bare Cu(111) slab, reaction Ru(dmbd)(CO)3 → Ru(dmbd)(CO)2* + CO* (Ru(dmbd)(CO)3 = tricarbonyl(2,3-dimethylbutadiene)ruthenium) at a full inhibitor layer of acetic acid (bound by AcOH → C2H3O2* + ½ H2; 6.7 per nm²), 1.48 nm² cell, gas at 10 Pa; transition-state theory on r2SCAN+rVV10 (remark: not checked against measurements; a higher saddle may lie on the way; a product has no bond to the surface, and might desorb; a surface atom is drawn up, over an unknown barrier; from a constrained structure, not a true saddle; the product can fall back, so it assumes a further step that takes 1 s; with estimated vibrations); lg(r_net / s⁻¹) per site, competing pathways excluded, T = 150 °C: -37.1; lg(r_net / s⁻¹) per site, competing pathways excluded, T = 250 °C: -33.2; lg(r_net / s⁻¹) per site, competing pathways excluded, T = 350 °C: -30.5